compound	symmetry	system	functional	remark	result	measured
Cu2SiTe4	I-42m, tetragonal	-	DFT-HSE06	-	density of states within about 0.4 eV of the Fermi level 0.502 states/eV per atom	-
copper chromium gallium oxide Cu2CrGaO4	C2/m, monoclinic	lead incorporated on the copper sublattice (Pb_Cu), sublattice concentration 1/8	DFT-PBEsol	-	substitution energy 1.11 eV	-
WAl3	Pmm2	neutral W vacancy, 32-atom cell	DFT-PBEsol	-	density of states within about 0.4 eV of the Fermi level 0.301 states/eV per atom	-
gold indium bismuth antimonide Au2In2BiSb	P-4m2, tetragonal	-	DFT (LDA)	doubtful: it includes the strain energy of another functional's geometry	formation energy -0.12 eV/atom	-
iridium aluminum silicide IrAl6Si2	P-62m, hexagonal	(10-10) face, 11.5-Å-thick slab	DFT (LDA)	-	density of states within about 0.2 eV of the Fermi level 0.278 states/eV per atom	-
indium gallium telluride InGa2Te3	Cm, monoclinic	sheet, 1-layer-thick film	PBEsol+D3	-	hole mass (harmonic mean over directions) 0.343 m_e	-
Nb3Au2	I4/mmm	Ge substituting for Au, 1 in 10	DFT-r2SCAN	-	density of states within about 0.4 eV of the Fermi level 0.566 states/eV per atom	-
barium copper germanide BaCuGe3	I4mm, tetragonal	-	PET-OMat-S (machine-learned potential)	-	shear modulus (Hill average) 28.34 GPa; Young's modulus (Hill average) 73.18 GPa; elastic constant C11 85.69 GPa; elastic constant C12 53.46 GPa; elastic constant C13 40.07 GPa; elastic constant C33 87.72 GPa	-
La2Ti2SiO9	C2/m, monoclinic	calcium incorporated on the lanthanum sublattice (Ca_La) (19-fold site), sublattice concentration 1/4	GW (G0W0 from r2SCAN)	-	theoretical gap between filled and empty levels 2.319 eV	-
Y2Cu7Al intermetallic	P-4m2, tetragonal	neutral copper vacancy (V_Cu) (site 2 of 5), supercell of 40 atoms	DFT (LDA)	-	density of states within about 0.4 eV of the Fermi level 0.524 states/eV per atom	-
HfPd4Au4	I4/mmm	-	PET-MAD-S 1.6 (machine-learned potential)	-	volume 16.6 Å³/atom	-
Pd2AuCu3 intermetallic	P4/mmm, tetragonal	(110) face, 6.4-Å-thick slab	EAM (force field)	-	surface energy 1.43 J/m2	-
SrCo2Ga5 intermetallic	Immm, orthorhombic	-	HSE12	-	density of states within about 0.2 eV of the Fermi level 0.378 states/eV per atom	-
wurtz-stannite Ag2CdGeS4	-	-	DFT-r2SCAN	-	density 4.778 g/cm³; mean distance to the nearest neighbour 2.339 Å; lattice constant a 7.793 Å; lattice constant b 7.088 Å; lattice constant c 6.656 Å; mean distance from Ge to its 4 nearest neighbours 2.231 Å	density 4.8334 g/cm³ (orthorhombic, Pmn2_1, X-ray density)
titanium niobium vanadium nitride Ti3Nb2VN6	Pmm2, orthorhombic	tungsten incorporated on the niobium sublattice (W_Nb) (site 1 of 2), sublattice concentration 1/8	DFT-r2SCAN	-	lattice constant a 3.018 Å; lattice constant b 4.287 Å; lattice constant c 9.125 Å; mean distance from the doped site to its 6 nearest neighbours 2.168 Å; change in volume per atom 0.549 %	-
Ca2Fe2Ge2N	C2/m, monoclinic	(010) face, 9.8-Å-thick slab	DFT-HSE06	-	work function 3.71 eV	-
HfSbTe	Immm, orthorhombic	-	DFT-r2SCAN	-	density of states within about 0.2 eV of the Fermi level 0.170 states/eV per atom	-
ScFeIn5 intermetallic	Pmmm, orthorhombic	chromium incorporated on the iron sublattice (Cr_Fe), sublattice concentration 1/4	HISS	-	density of states within about 0.4 eV of the Fermi level 0.311 states/eV per atom; spin polarisation near the Fermi level -9.91 %; net spin moment of the cell 1.837 μB; largest spin moment on one atom 4.082 μB	-
MgLa2Co2 intermetallic	C2/m, monoclinic	-	DFT-r2SCAN	-	shortest distance between two atoms 2.207 Å	-
TiSiC2	P3m1	(11-20) surface, 4.9 Å film	DFT-r2SCAN	-	theoretical smallest direct gap 0.697 eV	-
potassium cadmium tin sulfide K2CdSnS4	I-42m, tetragonal	(100) face, 15.4-Å-thick slab	SCAN	doubtful: it includes the strain energy of another functional's geometry	surface energy 0.26 J/m2	-
AgAl8 intermetallic	I4/mmm, tetragonal	(100) face, 12.8-Å-thick slab	r2SCAN+SOC	-	work function 4.22 eV	-
LaCN2F	-	(110) film, film thickness ~13 Å, plane indexed on the ordered lattice, Cl replacing the outermost F atoms	HSEsol	-	theoretical band gap 4.03 eV	-
sodium lithium manganese sulfide NaLiMnS2	P1, triclinic	neutral lithium vacancy (V_Li), 30 atoms per supercell, pure elements as reference	DFT-PBEsol	doubtful: it relaxed to a cell whose proportions differ from the given one's by over 8%	formation energy 2.71 eV	-